Within r2SCAN, v_Ga[0] in CuAu-ordered AlGaAs2 [P-4m2] (at the Ga-rich extreme) is found to have a defect formation enthalpy ΔHf of 4.10 eV. Within r2SCAN+rVV10, rhombohedral Pt2CsTe3 [R-3m] is found to have a compression modulus of 27 GPa. alpha-Ga4GeO8 was studied in HSE06, where its magnetization M equals 0.00 μB/atom. Au_i in tetragonal BeHg3Se4 [I-42m] was studied in r2SCAN+rVV10, where its excess volume of the cell with one added Au atom over the pristine cell equals 31.5 Å³ and its change in the cell's net magnetic moment due to a single gold interstitial equals 0.00 μB.